[r²SCAN + T-matrix and Boltzmann transport] diamond-cubic Ge (space group Fd-3m, no. 227), Co_Ge center, 1 × 10²⁰ cm⁻³ neutral defects, each with 1 unpaired spin, at 300 K within the RTA (remark: this method missed its lab check; leaves out scattering by the defect's spin or reorientation): frequency up to which the spectral thermal conductivity integrates to 50% of κ_lat = 1.1 THz, phonon MFP at 50% thermal conductivity accumulation = 380 nm
[PBEsol (partly with r²SCAN force constants) + T-matrix and Boltzmann transport] zincite (ZnO), Sb_Zn center, charge state +2, 1 unpaired electron, free-carrier scattering neglected, defect concentration 1 × 10²⁰ cm⁻³, T = 300 K, RTA (remark: the same calculation in r2SCAN missed its lab check on dopants that give free carriers; the defect's scattering is probably a little low; leaves out scattering by the defect's spin or reorientation): frequency up to which the spectral thermal conductivity integrates to 50% of κ_lat = 2.3 THz, phonon MFP at 50% thermal conductivity accumulation = 35 nm
[r²SCAN + T-matrix and Boltzmann transport] zincblende Ge0.5Si0.5, N_i center, single-mode RTA at T = 300 K, ordered approximant, net defect charge +1 e, 1×10²⁶ defects/m³, e-ph scattering omitted (remark: this method missed its lab check on dopants that give free carriers; rough, as its electronic state depends on the k-points; the real, disordered material conducts heat much less well): frequency up to which the spectral thermal conductivity integrates to 50% of κ_lat = 2.0 THz, phonon MFP at 50% thermal conductivity accumulation = 140 nm
[r²SCAN + T-matrix and Boltzmann transport] wurtzite AlN (space group P63mc, no. 186), As_i center, 1 × 10²⁰ cm⁻³ neutral defects, each with 1 unpaired spin, at 300 K within the RTA (remark: this method missed its lab check; leaves out scattering by the defect's spin or reorientation): frequency up to which the spectral thermal conductivity integrates to 50% of κ_lat = 4.3 THz, phonon MFP at 50% thermal conductivity accumulation = 99 nm
[HSE06 (partly with r²SCAN force constants) + T-matrix and Boltzmann transport] α-Ga2O3 (space group R-3c, no. 167), Fe_Ga center, within the relaxation time approximation at 300 K, 1 × 10^20 defects per cm^3, each with charge +2 and 3 unpaired electrons, no scattering by free carriers (remark: the same calculation in r2SCAN missed its lab check on dopants that give free carriers; the defect's scattering is probably a little low; leaves out scattering by the defect's spin or reorientation): frequency up to which the spectral thermal conductivity integrates to 50% of κ_lat = 2.5 THz, phonon MFP at 50% thermal conductivity accumulation = 58 nm
[r²SCAN + T-matrix and Boltzmann transport] 4H-SiC, Cr_C center, 4H, k-site C, charge 0, 2 unpaired electrons, off-centre Cr in a vacancy–interstitial-like arrangement, 1E20 cm^-3, 300 K, relaxation-time approx. (remark: this method missed its lab check; leaves out scattering by the defect's spin or reorientation): frequency up to which the spectral thermal conductivity integrates to 50% of κ_lat = 2.4 THz, phonon MFP at 50% thermal conductivity accumulation = 2200 nm
[HSE06 (partly with r²SCAN force constants) + T-matrix and Boltzmann transport] β-Si3N4, Pb_Si center, 1e20 neutral defects per cm³ at 300 K, in the relaxation time approximation (remark: the same calculation in r2SCAN missed its lab check; this method makes the pure crystal's conductivity far too high): frequency up to which the spectral thermal conductivity integrates to 50% of κ_lat = 5.9 THz, phonon MFP at 50% thermal conductivity accumulation = 39 nm
[r²SCAN + T-matrix and Boltzmann transport] rutile SnO2 (space group P42/mnm), Al on Sn's site, neutral, 1 unpaired electron, 1e20 defects/cm³, 300 K, relaxation-time approximation (remark: this method missed its lab check; leaves out scattering by the defect's spin or reorientation; sensitive to a small gap between the defect's levels): frequency up to which the spectral thermal conductivity integrates to 50% of κ_lat = 2.5 THz, phonon MFP at 50% thermal conductivity accumulation = 79 nm
[r²SCAN + T-matrix and Boltzmann transport] zincblende GaSb, O_Sb center, charge state -1, off-center O, free-carrier scattering neglected, defect concentration 1×10²⁰ cm⁻³, 300 K, RTA (remark: this method missed its lab check on dopants that give free carriers; the defect's scattering is probably a little low): frequency up to which the spectral thermal conductivity integrates to 50% of κ_lat = 0.91 THz, phonon MFP at 50% thermal conductivity accumulation = 280 nm
[PBEsol (partly with r²SCAN force constants) + T-matrix and Boltzmann transport] zincblende ZnSe, Se vacancy, q = +2, defect density 1×10²⁰ cm⁻³, RTA at 300 K, without phonon-carrier scattering (remark: the same calculation in r2SCAN missed its lab check on dopants that give free carriers; the defect's scattering is probably a little low; a lower structure may have been missed; this charge state may not be the stable one): frequency up to which the spectral thermal conductivity integrates to 50% of κ_lat = 1.0 THz, phonon MFP at 50% thermal conductivity accumulation = 120 nm
[r²SCAN + T-matrix and Boltzmann transport] GaInZnO4 (space group R3m, no. 160), B_i center, single-mode RTA at T = 300 K, ordered approximant, net defect charge +3 e, 1×10²⁶ defects/m³, e-ph scattering omitted (remark: this method missed its lab check on dopants that give free carriers; the defect's scattering is probably a little low; the real, disordered material conducts heat much less well): frequency up to which the spectral thermal conductivity integrates to 50% of κ_lat = 1.2 THz, phonon MFP at 50% thermal conductivity accumulation = 290 nm
[PBEsol (partly with r²SCAN force constants) + T-matrix and Boltzmann transport] wurtzite GaN (space group P63mc), interstitial Ta, charge +3, no free-carrier scattering, 1e20 defects/cm³, 300 K, relaxation-time approximation (remark: the same calculation in r2SCAN missed its lab check on dopants that give free carriers; the defect's scattering is probably a little low; rough, as a distortion around the defect is nearly unstable): frequency up to which the spectral thermal conductivity integrates to 50% of κ_lat = 2.7 THz, phonon MFP at 50% thermal conductivity accumulation = 63 nm